Simulation summary

HSE06 + one-dimensional multiphonon theory predicts that a sulfur–vacancy defect pair (S_{N}–V_{Ga}) in GaN (spin state with total moment 1 μB for defect charge -1 and 0 μB for defect charge -2) (remark: such values missed their lab check badly, and real capture can be far faster) has a direct nonradiative multiphonon electron capture cross section at room temperature, initial charge state -1 of 1.2e-20 cm², a direct nonradiative multiphonon electron capture cross section at T = 150 K, initial charge state -1 of 1.6e-21 cm², a direct nonradiative multiphonon electron capture cross section at T = 450 K, initial charge state -1 of 4.3e-20 cm², an electron capture coefficient Cn at room temperature by direct multiphonon capture, initial charge state -1 of 3e-13 cm³/s and an Ea of the electron capture cross section around 300 K, defect initially in charge state -1 of 0.08 eV.
DD-r²SCAN + one-dimensional multiphonon theory with HSE06 coupling gives a lanthanum substitutional on hafnium (La_{Hf}) in polar orthorhombic HfO₂ (space group Pca2₁, #29) (spin state with total moment 1 μB for defect charge 0 and 0 μB for defect charge -1) (remark: the same atoms are lower as another defect; from an extrapolated curve; near or past the s-wave limit, so it only shows fast capture; such values missed their lab check badly, and real capture can be far faster) a hole-capture cross section of the -1 charge state at room temperature, direct multiphonon process of 3.1e-13 cm².
HISS + one-dimensional multiphonon theory with HSE06 coupling gives Sn on Si's site next to interstitial F in diamond cubic Si (space group Fd-3m) (net spin 1 μB at charge 0 and 0 μB at charge -1, in a metastable form at charge 0) (remark: one charge is never the lowest (negative U); other routes probably dominate; such values missed their lab check badly, and real capture can be far faster) a direct nonradiative multiphonon electron capture cross section at room temperature, initial charge state 0 of 6.9e-23 cm².
DD-r²SCAN + one-dimensional multiphonon theory with HSE06 coupling predicts that a calcium–vacancy defect pair (Ca_{Ga}–V_{O}) in beta-Ga₂O₃ (space group C2/m, #12) (CN(O site) = 3 Ga at 1.91 Å on average, CN(Ga site) = 6 O at 2.00 Å on average, total moment 1 μ_B in the +2 charge state and 0 μ_B in the +1 charge state, using the metastable structure of the +2 charge state) (remark: the carrier changes its orbital on the way; the host also self-traps holes; from an extrapolated curve; the repulsion is overstated; such values missed their lab check badly, and real capture can be far faster) has a hole-capture cross section of the +1 charge state at room temperature, direct multiphonon process of 4.3e-19 cm².